Computed values

We ran optB88-vdW//rev-vdW-DF2 on BH2OC(CH3)(CHC(CH3)(O))* → acac* + BH2* on Ru(0001) (acac: acetylacetonate) (remark: not checked against measurements) and found that its reaction energy relative to isolated adsorbed species, without coadsorbate interactions is 0.43 eV.
When cyclo[C(CH2)CHCHCHCHCH]* → cyclo[C(CH)CHCHCHCHCH]* + H* on Mo(110) is calculated with r²SCAN+rVV10//rev-vdW-DF2 (remark: not checked against measurements), the reaction energy relative to isolated adsorbed species, without coadsorbate interactions is -0.15 eV.